Within DFT (PBEsol), randomly placed Co atoms on Cu sites in Cu (space group Fm-3m) (2.9 per 100 lattice sites, begun with parallel moments) (remark: a cell was relaxed with other moments than it ended with) is found to have a shortest Co–Co distance of 2.38 angstrom, a smallest separation between any cobalt atom and its nearest copper neighbour of 2.45 angstrom and a shortest Cu–Cu distance of 2.46 angstrom.